Computed values

Formula & Space group & Functional & Result \\
\hline
Rb2Al2Si3O10 & Fdd2 & r2SCAN & electron effective mass m_e* along the c direction 0.47 m_e; electron effective mass m_e* along the a direction 0.48 m_e; electron effective mass m_e* along the b direction 0.49 m_e \\
Nb(AsF6)F4 & P-1 & r²SCAN+rVV10 & electron effective mass m_e* along the a direction 3.7 m_e \\
Ca4Bi2S & I4/mmm & r²SCAN+rVV10 & m_e* in the ab plane 0.29 m_e; electron effective mass m_e* along the c direction 1.1 m_e \\
Ta2VS6 & Cm & r²SCAN+rVV10 & electron effective mass m_e* along the a direction 2.3 m_e; electron effective mass m_e* along the b direction 6.2 m_e \\
Ba2MgAs2 & Cmc21 & r²SCAN+rVV10 & electron effective mass m_e* along the a direction 0.24 m_e; electron effective mass m_e* along the c direction 0.72 m_e; electron effective mass m_e* along the b direction 0.99 m_e \\
Ca2ZnMoO6 & R3 & r2SCAN & m_e* in the ab plane 4.6 m_e; electron effective mass m_e* along the c direction 8.2 m_e \\
AuHfF6 & I4/mmm & r2SCAN & m_e* in the ab plane 1.6 m_e; electron effective mass m_e* along the c direction 0.80 m_e \\
Sr2HgO2I2 & C2/m & r²SCAN+rVV10 & effective electron mass at 4° to the a direction 0.40 m_e; m_e* at 4° from the ab-plane normal 0.43 m_e; electron effective mass m_e* along the b direction 0.55 m_e \\